compound & space group & case & experimental value & theory & remark & result \\
\hline
LiSn2Te3 & P-3m1 & (01-11) surface & - & r2SCAN+rVV10 & - & WF 4.7 eV \\
BaThO$_3$ & Pnma, No. 62 & - & BaThO3 (phase not stated): density 7.66 g/cm³ (given as specific gravity) & r2SCAN meta-GGA & - & calculated density 7.58 g/cm^3; E$_{compound}$ − E$_{competing}$ phases 10 meV atom⁻¹; crystal binding energy relative to isolated atoms 6.91 eV atom⁻¹ \\
CdSb2 & I4122 & - & - & r2SCAN+rVV10 & - & modulus of elasticity in shear 16 GPa; Young modulus 42 GPa \\
Cu$_2$AlBS$_4$ & I$\bar{4}$, No. 82 & - & - & r2SCAN meta-GGA & - & calculated VBM–CBM gap 2.1 eV \\
Ni$_3$Pd & P4/mmm, No. 123 & - & - & r2SCAN meta-GGA & - & ΔE$_f$ 0.0 eV atom⁻¹ \\
Mo3Co2AsN & Fd-3m & - & - & r2SCAN meta-GGA & - & ΔE$_f$ -0.2 eV atom⁻¹ \\
AcSi$_2$ & I4$_1$/amd, No. 141 & - & - & r2SCAN+rVV10 & - & modulus of elasticity in shear 41 GPa; Young modulus 104 GPa \\
Cr3Fe & P4/mmm & - & - & r2SCAN meta-GGA & - & atomic volume 12 Å³ per atom \\
RbMnCoAs$_2$ & I$\bar{4}$m2, No. 119 & - & - & r2SCAN meta-GGA & - & bulk modulus 34 GPa \\
ordered Ga$_{0.2}$Al$_{0.8}$P & Cmc2$_1$, No. 36 & - & - & HSE06 hybrid DFT & - & calculated min. direct gap 2.89 eV \\
Cs$_2$KYH$_6$ & Fm$\bar{3}$m, No. 225 & - & - & HSE06 hybrid DFT & - & calculated VBM–CBM gap 3.9 eV \\
BaMn$_4$FeGeP$_2$ & P4/mmm, No. 123 & - & - & r2SCAN meta-GGA & the magnetic order is undecided & magnetization M 0.0 μ_B/atom \\
Bi$_2$AsS$_2$ & C2/m, No. 12 & - & - & r2SCAN+rVV10 & - & calculated density 7.19 g/cm^3; E$_{compound}$ − E$_{competing}$ phases 15 meV atom⁻¹; crystal binding energy relative to isolated atoms 3.16 eV atom⁻¹ \\
ReSb$_5$O$_{12}$(SO$_4$)$_4$ & R3, No. 146 & - & - & HSE06 hybrid DFT & - & calculated min. direct gap 1.45 eV; calculated fundamental gap including spin–orbit effects 1.38 eV \\
ZnBe$_3$Te$_4$ & I$\bar{4}$2m, No. 121 & - & - & r2SCAN+rVV10 & - & bulk modulus 59 GPa \\
FrRaSiPN$_4$ & Cmc2$_1$, No. 36 & - & - & r2SCAN+D4 & - & modulus of elasticity in shear 30 GPa; Young modulus 75 GPa \\
GaAlTiO$_5$ & Pnma, No. 62 & - & - & r2SCAN meta-GGA & - & calculated density 4.02 g/cm^3; E$_{compound}$ − E$_{competing}$ phases 72 meV atom⁻¹; crystal binding energy relative to isolated atoms 6.01 eV atom⁻¹ \\
Cd$_2$O(O$_2$) & P2$_1$/c, No. 14 & - & - & r2SCAN meta-GGA & - & modulus of elasticity in shear 31 GPa; Young modulus 86 GPa \\
Ba24IrSb7(BO3)8 & P-3m1 & (10-11) surface & - & r2SCAN meta-GGA & - & surface energy 0.7 J m⁻² \\
monazite-type BiAsO$_4$ & - & - & BiAsO4 (phase not stated): formation enthalpy -795.21 kJ/mol (298.15 K) & r2SCAN meta-GGA & - & ΔE$_f$ -1.4 eV atom⁻¹ \\
Ca$_7$NiGa$_{16}$Se$_{16}$S$_{16}$ & P2, No. 3 & - & - & r2SCANh & - & ΔE$_f$ -1.2 eV atom⁻¹ \\
BaPbAl$_4$O$_2$(BO$_3$)$_4$ & P$\bar{1}$, No. 2 & - & - & r2SCAN meta-GGA & - & Wulff-shape surface energy Σγ_hkl A$_{hkl}$/ΣA_hkl 0.42 J m⁻²; dominant facet family's share of the equilibrium crystal shape (ECS) area 43 %; flatness of the equilibrium crystal shape 1.56; elongation of the equilibrium morphology 2.55; Wulff crystal sphericity 0.75; nanoparticle formation energy (size 5 nm) -2.770 eV atom⁻¹ \\
Th$_2$Ge$_2$SiTe & Amm2, No. 38 & - & - & r2SCAN meta-GGA & - & ΔE$_f$ -0.9 eV atom⁻¹ \\
Ba$_2$Cu$_3$Si(20$\bar{2}$1) surface & P6/mmm, No. 191 & - & - & r2SCAN meta-GGA & - & surface energy 0.6 J m⁻² \\